Computed values

r2SCAN+rVV10//rev-vdW-DF2 gives MoO2Cl(a) → MoOCl(a) + O(a) on the Mo(110) facet (remark: the same calculation in rev-vdW-DF2 missed its lab check) an activation barrier from the adsorbed reactant of 0.41 eV.